Simulation summary

1. CaSn3 on SiGe(001): r2SCAN with HSE06 band edges (remark: this method failed its lab check) Schottky barrier height for electrons 0.58 eV, Schottky barrier height for holes 0.46 eV
2. C in place of Si at the interface of NiSi(212) on Si(001), 1.69×10¹⁴ per cm²: HSE (remark: another sort of site lies lower; an idealized interface; the same calculation in r2SCAN failed its lab check) n-type SBH 0.74 eV, Schottky barrier height to p-type material, φ_Bp 0.41 eV
3. CrB4(001) (Pnnm)/CaZn2As2(0001) (P-3m1) interface: r2SCAN+rVV10 with HSE06 band edges (remark: this method failed a lab check: a barrier's change between two metals on one substrate) Schottky barrier height for electrons 0.83 eV, Schottky barrier height for holes 0.38 eV
4. Ti5Se4(100) (I4/m)/GaSb(110) (F-43m) interface: r2SCAN+rVV10 with HSE06 band edges (remark: this method failed a lab check: a barrier's change between two metals on one substrate) Schottky barrier height for electrons 0.74 eV, Schottky barrier height for holes -0.12 eV
5. V2C(010) (Pbcn)/MgAl2Se4(0001) (R-3m) interface: r2SCAN+rVV10 with HSE06 band edges (remark: this method failed a lab check: a barrier's change between two metals on one substrate) Schottky barrier height for electrons -0.22 eV, Schottky barrier height for holes 2.18 eV
6. YPb3 on ZnO(0001): r2SCAN with HSE06 band edges (remark: this method failed its lab check) Schottky barrier height for electrons -0.93 eV, Schottky barrier height for holes 3.43 eV
7. YGe on H-terminated diamond(100): r2SCAN with HSE06 band edges (remark: this method failed its lab check) Schottky barrier height for electrons 4.94 eV, Schottky barrier height for holes 0.35 eV
8. Zn on InAlAs2(110): r2SCAN with HSE06 band edges (remark: this method failed a lab check: a barrier's change between two contacts on one III–V crystal; this method failed a lab check: a barrier's change between two nitrides or other such compounds on Si or Ge) Schottky barrier height for electrons 0.64 eV, Schottky barrier height for holes 0.72 eV
9. Au3Cu on Si(100): r2SCAN with HSE06 band edges (remark: this method failed its lab check) Schottky barrier height for electrons 0.65 eV, Schottky barrier height for holes 0.46 eV
10. Os on AlGaN2(0001): r2SCAN with HSE06 band edges (remark: this method failed its lab check) Schottky barrier height for electrons 2.59 eV, Schottky barrier height for holes 1.59 eV
11. Nb3Sn on F-terminated diamond(110): r2SCAN with HSE06 band edges (remark: this method failed its lab check) Schottky barrier height for electrons 0.36 eV, Schottky barrier height for holes 4.93 eV
12. Hf3Al3C5(0001) (P63/mmc)/PbO(100) (Pbcm) interface: r2SCAN+rVV10 with HSE06 band edges (remark: this method failed a lab check: a barrier's change between two metals on one substrate) Schottky barrier height for electrons 0.30 eV, Schottky barrier height for holes 2.60 eV
13. ZrSiO4(100)–Na(110) interface: r2SCAN+rVV10 with HSE06 band edges Schottky barrier height for electrons 1.02 eV
14. Mg2La on InAlAs2(001): r2SCAN with HSE06 band edges (remark: this method failed its lab check) Schottky barrier height for electrons 0.14 eV, Schottky barrier height for holes 1.22 eV
15. F interstitial at the A-type NiSi2(111)/Si(111) interface, areal density 1.95 × 10¹⁴ cm⁻²: r²SCAN (remark: another sort of site lies lower; a nearly equal site gives another shift; a lone dopant may differ; an idealized interface; this method failed its lab check) n-type SBH 0.54 eV, Schottky barrier height to p-type material, φ_Bp 0.24 eV
16. Ag(111) (Fm-3m)/BaNiO3(10-10) (P63/mmc) interface: r2SCAN+rVV10 with HSE06 band edges (remark: this method failed a lab check: a barrier's change between two metals on one substrate) Schottky barrier height for electrons 0.49 eV, Schottky barrier height for holes 2.70 eV